We ran a mean-field microkinetic model on optB88-vdW//rev-vdW-DF2 (worse than guessing on published processes) on three-step thermal ALD of Ru on the Ru(0001) surface with sequential Ru(CH2CHCHCH2)(CO)3, O2 and H2 exposures (doses: 10 Pa for 2 s then 100 Pa for 10 s then 100 Pa for 10 s, with 5 s purges) (remark: this model missed its lab check; the precursor already loosens a ligand as it lands; the model has no sink for the precursor's carbon, so any that stays limits growth; no growth of Ru, with solid RuO2 favoured; that may be false, as this functional puts deposition too far uphill) and found that its net Ru growth per cycle (100 °C) is 0.00 atoms/nm².

When thermal ALD of RuSi on Ru/Si-terminated CsCl-type RuSi(110) from RuCp2, then SiH3N(CH3)2 (doses: 10 Pa for 2 s then 100 Pa for 10 s, with 5 s purges) is calculated with a mean-field microkinetic model on optB88-vdW//rev-vdW-DF2 (worse than guessing on published processes) (remark: this model missed its lab check; growth from the precursor alone may be false; the model has no sink for the precursor's carbon, so any that stays limits growth; no growth of RuSi, with solid C favoured; that may be false, as this functional puts deposition too far uphill; not yet steady), the net Ru growth per cycle (300 °C) is 0.00 atoms/nm² and the net Si growth per cycle (300 °C) is 0.0074 atoms/nm².